Calculated properties

crystal	space group	system	measured	method	result
FeNi	R-3m	-	Fe0.5Ni0.5 (alloy, Fm-3m): ordered moment 2.54 μB (single crystal, for Fe, 300 K, disordered, neutron scattering)	r2SCAN	near-Fermi-level density of states (DOS, window half-width ≈ 0.2 eV) 0.816 states/eV per atom; Fermi-surface average of v_F 3.917 10⁵ m/s; near-E_F spin polarization -67.48 %; largest on-site spin moment 2.822 μ_B
Sc2ZrAs2Se2	Pmmm	+1% biaxial strain in the (001) plane	-	LDA	near-Fermi-level density of states (DOS, window half-width ≈ 0.2 eV) 0.383 states/eV per atom; total energy per atom referenced to zero strain 3.074 meV per atom; average of the two in-plane principal stresses (tension taken as positive) 2.385 GPa
W2Nb3	Fmmm	-	-	r2SCAN+rVV10	near-Fermi-level density of states (DOS, window half-width ≈ 0.2 eV) 0.818 states/eV per atom
ZrW2Mo	P2/m	at 10 GPa	-	LAK	near-Fermi-level density of states (DOS, window half-width ≈ 0.2 eV) 0.752 states/eV per atom; Fermi-surface average of v_F 4.939 10⁵ m/s
Pt3PdGe2Si2	Pm	-1.6% uniaxial deformation along [100]	-	r2SCAN+rVV10	near-Fermi-level density of states (DOS, window half-width ≈ 0.2 eV) 0.235 states/eV per atom
Hf4ZrCN4	R3m	-	-	TPSS	near-Fermi-level density of states (DOS, window half-width ≈ 0.2 eV) 0.309 states/eV per atom
FePt	R-3m	-	FePt (CuAuI type, P4/mmm): ordered moment 2.8 μB (for Fe, 300 K, ordered, moment parallel to c, neutron diffraction)	AM05	near-Fermi-level density of states (DOS, window half-width ≈ 0.2 eV) 0.758 states/eV per atom; Fermi-surface average of v_F 4.439 10⁵ m/s; near-E_F spin polarization -50.21 %; largest on-site spin moment 2.892 μ_B
Pb2Hg2SeSTe2	Pmm2	on the lattice of Cd2Hg2SeSTe2	-	PBE+D3(BJ)	near-Fermi-level density of states (DOS, window half-width ≈ 0.2 eV) 0.127 states/eV per atom
RhCoAl2	P4/mmm	-1.5% uniaxial deformation along [100]	-	RPBE	near-Fermi-level density of states (DOS, window half-width ≈ 0.2 eV) 0.392 states/eV per atom; Fermi-surface average of v_F 3.587 10⁵ m/s; total energy per atom referenced to zero strain 2.608 meV per atom; uniaxial stress σ (positive in tension) -4.078 GPa
Zr2TiPdSi4	Pm	-2.4% biaxial strain in the (001) plane	-	PBEsol	near-Fermi-level density of states (DOS, window half-width ≈ 0.2 eV) 0.542 states/eV per atom
SnSTe	P21/m	ε_biax = +3% in the (010) plane	-	LDA	near-Fermi-level density of states (DOS, window half-width ≈ 0.2 eV) 0.272 states/eV per atom
ordered W0.25Mo0.75	P2/m	ε_biax = -1.5% in the (001) plane	-	PBEsol	near-Fermi-level density of states (DOS, window half-width ≈ 0.2 eV) 0.584 states/eV per atom; total energy per atom referenced to zero strain 10.79 meV per atom; average of the two in-plane principal stresses (tension taken as positive) -7.432 GPa